Computed values

As measured, I2Mn (P-3m1) has an ordered moment of 4.6 μB (hexagonal, for Mn, neutron diffraction). When CdI2-type I$_{2}$Mn is calculated with r²SCAN+U+rVV10, the largest spin moment within a sphere is 4.63 μB.
We ran r²SCAN on LaMnS$_{3}$ [No. 62] and found that its largest spin moment within a sphere is 3.63 μB and its best other order less best altermagnet is -45 meV per magnetic atom.
We ran r²SCAN+rVV10 on Ba2NiGa [R3m] and found that its largest spin moment within a sphere is 0.06 μB.
When Ba$_{2}$CoO$_{2}$Te$_{2}$Zn [No. 156] is calculated with r²SCAN+rVV10, the largest spin moment within a sphere is 2.13 μB.
When Mn2Pd4Au3 [C2/m] is calculated with r²SCAN, the largest spin moment within a sphere is 4.24 μB.
When VPd5Zn [P4/mmm] is calculated with r²SCAN, the largest spin moment within a sphere is 1.54 μB.
When Cr$_{2}$Fe$_{2}$TiZr [No. 8] is calculated with r²SCAN, the largest spin moment within a sphere is 2.38 μB.
We ran r²SCAN on Ba$_{2}$HO$_{6}$Te [No. 1] and found that its largest spin moment within a sphere is 0.46 μB.
When tetragonal Co4CeB4 [P42/nmc] is calculated with r²SCAN, the largest spin moment within a sphere is 0.83 μB and the best other order less best altermagnet is -72 meV per magnetic atom.
When GeLa$_{2}$NiO$_{6}$ [No. 12] is calculated with r²SCAN+U, the largest spin moment within a sphere is 1.69 μB.
When Ti5FeNi4 [P4/mmm] is calculated with r²SCAN, the largest spin moment within a sphere is 1.12 μB.
When Bi$_{2}$Ti$_{5}$ [No. 12] is calculated with r²SCAN, the largest spin moment within a sphere is 1.02 μB.